{"compound": "hafnium zirconium oxide (HfZrO4)", "space_group": "Pc, #7", "system": "F substitutional on O neighboring a La substitutional on Zr (F_O–La_Zr), polar orthorhombic phase, Hf and Zr in alternate (001) planes, charge -1, spin 1/2, on the O site with 1 Hf and 2 Zr at a mean 2.11 Å, about C1 symmetry, nucleus: O with 2 Hf at 2.13 to 2.19 Å and 2 Zr at 2.14 to 2.17 Å, 2.17 Å from the atom with the most spin", "method": "HSE", "remark": "this charge is never the stable one", "¹⁷O A-tensor eigenvalue of smallest magnitude [MHz]": 3.93, "¹⁷O principal hyperfine coupling constant (middle by magnitude) [MHz]": 5.19, "largest-magnitude principal value of the ¹⁷O hyperfine tensor [MHz]": -14.9, "core-polarisation term of the isotropic ¹⁷O HFCC [MHz]": 3.67}
{"compound": "α-Al2O3", "space_group": "R-3c", "system": "Ir on Al's site, charge -3, spin 1/2, about C1 symmetry, nucleus: O with 4 Al at 1.79 to 2.08 Å, 2.84 Å from the atom with the most spin", "method": "PBEsol on HSE06 geometries", "remark": "this charge is never the stable one", "isotropic part of the ¹⁷O hyperfine tensor [MHz]": -7.30, "uniaxial hyperfine constant b of the oxygen-17 nucleus (A∥ = a + 2b) [MHz]": -2.14, "e²qQ/h for ¹⁷O [MHz]": 2.63, "N↑ − N↓ in the atom's Voronoi cell [electrons]": 0.011}
{"compound": "indium phosphide (InP)", "system": "In on the P site (In_P), charge -2", "method": "r²SCAN", "remark": "such values missed their lab check, which had only other elements; one k-point can split like atoms by about 0.3 eV", "ΔEB(In 3d) w.r.t. perfect bulk (initial-state approx., 1 atom, 0.0 Å from defect center) [eV]": -2.31, "initial-state In 3d BE shift vs. the perfect crystal (avg. of 4 atoms, 2.6 Å from defect center) [eV]": -1.18, "initial-state P 2p BE shift vs. the perfect crystal (avg. of 3 atoms, 4.2 Å from defect center) [eV]": -0.54, "initial-state P 2p BE shift vs. the perfect crystal (avg. of 8 atoms, 4.3 Å from defect center) [eV]": -0.55}
{"compound": "molybdenum silicide (MoSi2)", "space_group": "I4/mmm, #139", "system": "random distribution of Mo on the Si sublattice, 3.2 per 100 lattice sites, or 5% of the Si sites, begun with parallel moments", "method": "LDA on PBEsol geometries", "remark": "relaxed without spin", "average local moment magnitude [Bohr magnetons]": 0.00, "maximum absolute atomic magnetic moment [Bohr magnetons]": 0.00}